First-principles data

Crystal	Symmetry	Case	Functional	Remark	Result
magnesium molybdate (MgMoO4)	Cmcm, #63	600 K	DFT-r2SCAN	-	lattice thermal conductivity (a) 4.7 W/(m K); lattice thermal conductivity (b) 3.6 W/(m K); lattice thermal conductivity (c) 3.4 W/(m K)
Sc4BCl6	Pbam	at 600 K	DFT-r2SCAN	metallic, and in good metals electrons carry most of the heat; the lattice part leaves out scattering by electrons, so may be too high	lattice thermal conductivity 2.3 W/(m K); isotopically pure lattice thermal conductivity 2.3 W/(m K); lattice thermal conductivity in 100 nm grains 1.9 W/(m K); lattice thermal diffusivity 1.3 mm²/s; isochoric heat capacity 1.68 MJ/(m³ K); heat capacity weighted anharmonic linewidth percent of frequency 2.7